Simulation summary

compound; case; functional; remark; result
a-Si3N4 with an areal density of 4.3 per nm² for NH2 and 4.3 per nm² for NH; "reaction N-H* + Ru(dmpd)2 → N-Ru(dmpd)* + Hdmpd (Ru(dmpd)2 = bis(2,4-dimethylpentadienyl)ruthenium) at a full inhibitor layer of acetylacetone (enol) (bound by Hacac + NH2* → C5H7O2* + NH3; 3.4 per nm²), less one molecule per cell,, 1.16 nm² slab cell, gas phase at 10 Pa"; transition-state theory on ωB97M-V//r2SCAN+rVV10; "not checked against measurements; a higher saddle may lie on the way; its edge-sharing tetrahedra may be unusually reactive; one patch of a glass that a learned potential made; the slab has a lower form; with estimated vibrations"; "Arrhenius activation energy of the surface reaction starting from the adsorbed state at 250 °C 2.72 eV; log10 of the forward rate constant from the adsorbed state (s⁻¹) at 250 °C -13.3; log10 of the back-reaction rate constant in s⁻¹ at 250 °C 12.5; log10 of the reaction probability at 250 °C -24.0"
amorphous Al2O3 surface bearing 7.2 OH groups per nm²; "reaction O-H* + Hf(NMe2)4 → O-Hf(NMe2)3* + HNMe2 (Hf(NMe2)4 = tetrakis(dimethylamido)hafnium) at a full inhibitor layer of acetylacetone (enol) (bound by Hacac + OH* → C5H7O2* + H2O; 3.6 per nm²), 1.11 nm² slab cell, gas phase at 10 Pa"; transition-state theory on HSE06-D3(BJ)//r2SCAN+rVV10; "not checked against measurements; from a constrained structure, not a true saddle; one patch of a glass that a learned potential made; the slab has a lower form; with estimated vibrations"; "Arrhenius activation energy of the surface reaction starting from the adsorbed state at 250 °C 2.06 eV; log10 of the forward rate constant from the adsorbed state (s⁻¹) at 250 °C -6.7; log10 of the reaction probability at 250 °C -23.0"
clean (111) surface of copper; "reaction C4H4N* + H2O → pyrrole + OH* at a full inhibitor layer of pyrrole (bound by pyrrole → C4H4N* + ½ H2; 4.0 per nm²), 1.48 nm² slab cell, gas phase at 10 Pa"; transition-state theory on optB88-vdW//r2SCAN+rVV10; "r2SCAN+rVV10 missed its lab check on layers' densities and losses; includes a rearrangement of the surface"; "Arrhenius activation energy of the surface reaction starting from the adsorbed state at 250 °C 0.13 eV; log10 of the forward rate constant from the adsorbed state (s⁻¹) at 250 °C 11.9"
clean (0001) surface of ruthenium; "reaction RuCpEt(CO)2 → Ru(C5H5)Et(CO)* + CO* (RuCpEt(CO)2 = dicarbonyl(cyclopentadienyl)(ethyl)ruthenium) at a full inhibitor layer of (dimethylamino)trimethylsilane (bound by SiMe3(NMe2) → SiC5H14N* + ½ H2; 1.9 per nm²), less one molecule per cell,, 1.57 nm² slab cell, gas phase at 10 Pa"; transition-state theory on rev-vdW-DF2//r2SCAN+rVV10; "not checked against measurements; with estimated vibrations"; "Arrhenius activation energy of the surface reaction starting from the adsorbed state at 250 °C 0.59 eV; log10 of the forward rate constant from the adsorbed state (s⁻¹) at 250 °C 7.4; log10 of the back-reaction rate constant in s⁻¹ at 250 °C 6.8; log10 of the forward rate per site in s⁻¹ at 250 °C, ignoring the reverse reaction 4.2"
methylated amorphous SiO2 (a model of SiOCH), with 2.8 Si-CH3 and 1.4 OH per nm²; "reaction [C4H12NSi]* + CoCp(CO)2 → [C4H12NSi]Co(C5H5)(CO)* + CO (CoCp(CO)2 = dicarbonyl(cyclopentadienyl)cobalt) at a full inhibitor layer of bis(dimethylamino)dimethylsilane (bound by SiMe2(NMe2)2 + H* → SiC4H12N* + C2H7N; 0.7 per nm²), 1.45 nm² cell, gas at 10 Pa"; transition-state theory on r2SCAN+rVV10; "not checked against measurements; one patch of a glass that a learned potential made; the slab may have a lower form; with estimated vibrations"; "Arrhenius activation energy of the surface reaction starting from the adsorbed state at 250 °C 1.69 eV; lg(A/s⁻¹) for the forward reaction of the adsorbed reactant, T = 250 °C 12.3; log10 of the forward rate constant from the adsorbed state (s⁻¹) at 250 °C -4.1; log10 of the back-reaction rate constant in s⁻¹ at 250 °C 12.1; log10 of the reaction probability at 250 °C -16.9"
clean (110) surface of tungsten; "reaction Hf(OiPr)4 → C12H27HfO4* + H* (by C-H scission; Hf(OiPr)4 = tetraisopropoxohafnium) at a full inhibitor layer of acetic acid (bound by AcOH → C2H3O2* + ½ H2; 7.4 per nm²), less one molecule per cell,, 1.48 nm² slab cell, gas phase at 10 Pa"; transition-state theory on optB88-vdW//r2SCAN+rVV10; "not checked against measurements; with estimated vibrations"; "Arrhenius activation energy of the surface reaction starting from the adsorbed state at 250 °C 2.47 eV; log10 of the forward rate constant from the adsorbed state (s⁻¹) at 250 °C -14.2; log10 of the back-reaction rate constant in s⁻¹ at 250 °C 10.8; log10 of the reaction probability at 250 °C -25.3"
amorphous HfO2 with 6.7 OH per nm²; "reaction O-H* + Hf(OtBu)4 → O-Hf(OtBu)3* + tBuOH (Hf(OtBu)4 = tetrakis(tert-butoxo)hafnium) at a full inhibitor layer of butanethiol (bound by BuSH + OH* → C4H9S* + H2O; 3.3 per nm²), 1.19 nm² cell, gas at 10 Pa"; transition-state theory on rev-vdW-DF2//r2SCAN+rVV10; "not checked against measurements; a surface atom is drawn up, over an unknown barrier; an unconfirmed saddle; crowded by its periodic images; one patch of a glass that a learned potential made; with estimated vibrations"; "Arrhenius activation energy of the surface reaction starting from the adsorbed state at 250 °C 1.71 eV; log10 of the forward rate constant from the adsorbed state (s⁻¹) at 250 °C -6.8"
TiN(111) with a full monolayer of O at the next-layer N lattice sites and 1/3 ML H bonded to O; reaction O-H* + HfCp2Cl2 → O-Hf(C5H5)2Cl* + HCl (HfCp2Cl2 = dichlorobis(cyclopentadienyl)hafnium), 0.93 nm² slab cell, gas phase at 10 Pa; transition-state theory on optB88-vdW//r2SCAN+rVV10; "r2SCAN+rVV10 missed its lab check on sticking probabilities; a lower path may exist"; "Arrhenius activation energy of the surface reaction starting from the adsorbed state at 250 °C 1.37 eV; log10 of the forward rate constant from the adsorbed state (s⁻¹) at 250 °C -1.8; log10 of the back-reaction rate constant in s⁻¹ at 250 °C 8.0; log10 of the reaction probability at 250 °C -9.5"